Formula  Space group  Case  Method  Remark  Result
Nb on Mo's site beside N on S's site in free-standing monolayer 2H-MoS2  -  -  dielectric-dependent range-separated hybrid r2SCAN  such values missed their lab check  (0/1-) CTL above the VBM 1.30 eV; (0/1-) CTL below the CBM 1.45 eV; vacuum-referenced (0/-1) charge transition level -5.36 eV; (1-/2-) CTL above the VBM 2.41 eV; (1-/2-) CTL below the CBM 0.35 eV; vacuum-referenced (-1/-2) charge transition level -4.25 eV
α-Al2O3  R-3c  interstitial Cu  DD-RSH-CAM  a lower state may be missing; the carriers may be the host's own; less sure for a partly filled d or f shell; the host's gap may be too wide; this method missed its lab check  (3+/2+) CTL above the VBM 1.68 eV; (3+/2+) CTL below the CBM 8.30 eV; (2+/1+) CTL above the VBM 4.87 eV; (2+/1+) CTL below the CBM 5.11 eV; (1+/1-) CTL above the VBM 8.77 eV; (1+/1-) CTL below the CBM 1.21 eV
densified a-SiO$_2$ with one extra Zn atom  -  mean over cells' lowest sites  DD-PBE0 on r2SCAN geometries  not checked against measurements; the glass is a bond-switching model  (2+/0) CTL above the VBM 5.30 eV
tungsten trioxide  P2$_1$/c  $\mathrm{As_{W}}$  G0W0@r2SCAN + r2SCAN relaxation energies  a lower state may be missing; the carriers may be the host's own; a charge may not be stable; the host's gap is unsure; the carriers probably lie mostly on the host's atoms; a doubtful quasiparticle; not converged with the cell's size; not checked against measurements  (3+/2+) CTL above the VBM 0.12 eV
free-standing 2H-WSe$_2$ monolayer containing N_Se next to V_Se in the opposite Se sublayer  -  -  r2SCAN+rVV10  such values missed their lab check  (1+/0) CTL above the VBM 0.47 eV; (1+/0) CTL below the CBM 1.23 eV; vacuum-referenced (+1/0) charge transition level -4.88 eV; (0/1-) CTL above the VBM 1.41 eV; (0/1-) CTL below the CBM 0.29 eV; vacuum-referenced (0/-1) charge transition level -3.94 eV
β-MoSi2  P6222  interstitial Na  r2SCAN with HSE06 band edges  an unsure finite-size correction; the carriers may be the host's own; a lower state may be missing; this method missed its lab check  (1+/0) CTL above the VBM 0.24 eV; (1+/0) CTL below the CBM 0.30 eV
substitutional nitrogen impurity (N_O) in amorphous In-Ga-Zn-O of composition In:Ga:Zn = 1:3:2  -  at an O site originally bonded to Ga at 1.86 Å, Ga at 1.89 Å, In at 2.19 Å  r2SCAN  a learned potential made the glass; not checked against measurements, and a related check on crystals missed; one site in one model; includes a lasting rearrangement of the glass  (1+/1-) CTL above the VBM 0.59 eV
α-AlF3  R-3c  C on F's site  r2SCAN with HSE06 band edges  the host's gap may be too narrow  (1+/0) CTL above the VBM 4.72 eV; (1+/0) CTL below the CBM 5.79 eV; (0/1-) CTL above the VBM 6.75 eV; (0/1-) CTL below the CBM 3.76 eV; (1-/2-) CTL above the VBM 9.44 eV; (1-/2-) CTL below the CBM 1.07 eV